Calculated properties

When LiTlO2 (Pmc2_1) is calculated with DFT (r2SCAN), the net moment is 0.00 μB/atom.
When KYTe2 (R-3m) is calculated with HSEsol, the volume is 34.5 Å³/atom.
We ran DFT (r2SCAN) on Y2Mg4Ga2Si (Pmc2_1) and found that its net moment is 0.00 μB/atom.
When NdRuSi (P4/nmm) is calculated with DFT (r2SCAN), the bulk modulus is 85 GPa.
When Na2TiTeO6 (P2_1/c) is calculated with hybrid DFT (HSE06), the calculated band gap is 3.61 eV.
We ran DFT (r2SCAN) on C15 EuIr2 and found that its largest atomic moment is 6.68 μB, its magnetisation is 1.30 T, its size of the spin polarisation at Fermi level is 75 % and its lead of parallel spins over the best other order is 99 meV per magnetic atom.
We ran DFT (PBE) on K5Mn6Sb4As2 (I4/mmm) and found that its volume is 26.8 Å³/atom.
We ran DFT (r2SCAN) on NiFeN (P4/mmm) and found that its density is 7.31 g/cm³, its energy above competing phases is 92 meV/atom, its cohesive energy is 4.73 eV/atom and its states at Fermi level is 0.58 per eV per atom.
When LiMnAs (C2) is calculated with DFT (r2SCAN), the energy of formation is -0.33 eV/atom.
When K6MgSi8 (R-3) (start: r²SCAN) is calculated with G0W0@r2SCAN, the least direct gap by G0W0 from r2SCAN is 2.77 eV and the excess of the least direct gap over the band gap by G0W0 from r2SCAN is 0.00 eV.
We ran DFT (r2SCAN) on Ti3RuH8 (Pm-3m) and found that its shear modulus is 68 GPa and its Young's modulus is 179 GPa.
We ran r2SCAN+rVV10 on MnFeTe2 (Pna2_1) and found that its energy of formation is -0.21 eV/atom.
We ran r2SCAN+rVV10 on CdSc2S4 thiospinel and found that its energy of formation is -1.83 eV/atom.
We ran hybrid DFT (HSE06) on K3NaO2 (P4_2/mcm) and found that its net moment is 0.00 μB/atom.
We ran a study of an altermagnet's splitting in HSE06 (with r2SCAN's k-mesh correction) on MnFeO3 (Cc) (remark: from a coarse k-mesh) and found that its mean altermagnetic splitting in HSE06 is 0.062 eV.
When Ni2Al (P6422) is calculated with DFT (r2SCAN), the net moment is 0.00 μB/atom.